ordered Cd₀.₄Zn₀.₆Se₀.₂Te₀.₈ (R3m) by PET-OMAD-S+D3(BJ) (machine-learned potential) -> compression modulus 52 GPa